{"compound": "LaYAl2O6", "space_group": "P4/mmm", "system": "2 + 2 superlattice", "method": "SevenNet-l3i5 (machine-learned potential)", "energy of formation [eV/atom]": -3.2}
{"compound": "B1 Se1", "system": "2D form, bilayer, 180° twist, Se above a hollow site", "method": "mBEEF", "ionization energy [eV]": 5.9}
{"compound": "Al4 Co1 Ni1 Pt2", "space_group": "Pmmm, orthorhombic", "method": "optB88-vdW", "remark": "doubtful: it includes the strain energy of another functional's geometry", "energy of formation [eV/atom]": -0.8}
{"compound": "Ca1 Na1 Sb1", "space_group": "F-43m, cubic", "method": "GW (G₀W₀@r²SCAN)", "calculated band gap [eV]": 2.6}